{"formula": "InGa3N4", "sg": "R3m", "xc": "PBEsol", "average volume per atom [Å^3/atom]": 12.4}
{"formula": "Al3W3Mo2", "sg": "Cmm2, orthorhombic", "xc": "EAM (force field)", "remark": "doubtful: it relaxed to a cell whose proportions differ from the given one's by over 8%", "lowest zone-center optical phonon frequency (negative if imaginary) [cm-1]": 11.57}
{"formula": "HfZr2S3Se3", "sg": "Cm", "case": "+1.6% biaxial strain in the (001) plane, other dimensions held", "xc": "HSE06+D3(BJ)", "calculated smallest direct gap [eV]": 1.696}
{"formula": "NaIn2Br3", "sg": "Immm, orthorhombic", "case": "Imm2 order", "xc": "LDA", "remark": "doubtful: it includes the strain energy of another functional's geometry", "total-energy difference E − E(ordered Immm) [meV/atom]": -0.220}
{"formula": "Ti3Ru2Ir", "sg": "I4/mmm, tetragonal", "case": "I4/mmm order with 67% unlike pairs", "xc": "LDA", "remark": "doubtful: it includes the strain energy of another functional's geometry", "formation energy [eV/atom]": -0.80}
{"formula": "Cs2KGaF6", "sg": "Fm-3m, cubic", "xc": "GLLB-SC", "calculated electronic band gap [eV]": 11.29}
{"formula": "Co2AgPd", "sg": "P2_1/m, monoclinic", "xc": "HSE06", "density of states within about 0.2 eV of the Fermi energy [states/eV per atom]": 0.281, "spin polarization P close to the Fermi level [%]": -30.79, "largest atomic spin magnetic moment [μB]": 2.219}
{"formula": "L12 NbRu3", "xc": "MACE-MPA-0 (machine-learned potential)", "average volume per atom [Å^3/atom]": 15.1}